Computed values

At the r2SCAN+D3(BJ) level, a neutral Se vacancy in NbSnS2Se2 (space group P-3m1) (24-atom cell) shows a mean outward shift of the defect site's first shell of neighbours of 0.382 Å and a largest shift of a host atom of 0.432 Å. According to r²SCAN, a neutral Pd vacancy in CaPdIn4 (space group P21/m) (24-atom cell) has a mean outward shift of the defect site's first shell of neighbours of -0.104 Å and a largest shift of a host atom of 0.306 Å. According to GGA-PBEsol, a Ni_Au^0 center in cubic TbNi4Au (space group F-43m) (24-atom host supercell) has a mean outward shift of the defect site's first shell of neighbours of -0.030 Å and a largest shift of a host atom of 0.051 Å. According to r²SCAN, a neutral copper monovacancy in Ir$_7$Cu (space group Fm-3m) (supercell of 32 atoms) has a mean outward shift of the defect site's first shell of neighbours of -0.047 Å and a largest shift of a host atom of 0.047 Å. According to r²SCAN, a neutral vanadium monovacancy (site 3 of 3) in TiV$_3$C$_2$Ge$_2$ (space group P3m1) (supercell of 32 atoms) has a mean outward shift of the defect site's first shell of neighbours of 0.064 Å and a largest shift of a host atom of 0.102 Å. At the r2SCAN+D3(BJ) level, a neutral selenium monovacancy (site 8 of 8) in ordered Hf$_{0.5}$Zr$_{0.25}$Ti$_{0.25}$Se$_2$ (space group P1) (supercell of 24 atoms) shows a mean outward shift of the defect site's first shell of neighbours of 0.255 Å and a largest shift of a host atom of 0.322 Å. At the r2SCAN+D3(BJ) level, a neutral Se vacancy (site 5 of 9) in Ta2Sn3SSe9 (space group P1) (30-atom cell) (remark: doubtful: the result may have an error that comes from the set-up or the analysis) shows a mean outward shift of the defect site's first shell of neighbours of 0.651 Å. At the r²SCAN level, a neutral Zn vacancy (next to 10 Ag) in LaAg9Zn3 (space group P-1) (26-atom cell) shows a mean outward shift of the defect site's first shell of neighbours of -0.031 Å and a largest shift of a host atom of 0.111 Å. According to r²SCAN, a neutral rhodium monovacancy in ScRhAu$_2$ (space group P4/mmm) (supercell of 32 atoms) has a mean outward shift of the defect site's first shell of neighbours of 0.010 Å and a largest shift of a host atom of 0.082 Å. According to r²SCAN, a neutral bismuth monovacancy in CdBiS$_2$Cl (space group C2/m) (supercell of 30 atoms) has a mean outward shift of the defect site's first shell of neighbours of -0.012 Å and a largest shift of a host atom of 0.281 Å. At the r²SCAN level, a neutral Ti vacancy in TiWRu3Co3 (space group P4mm) (32-atom cell) shows a mean outward shift of the defect site's first shell of neighbours of -0.081 Å and a largest shift of a host atom of 0.214 Å. At the r²SCAN level, a neutral potassium monovacancy (12-fold site) in K$_3$Cu$_2$F$_7$ (space group I4/mmm) (supercell of 24 atoms) shows a mean outward shift of the defect site's first shell of neighbours of 0.035 Å and a largest shift of a host atom of 0.109 Å.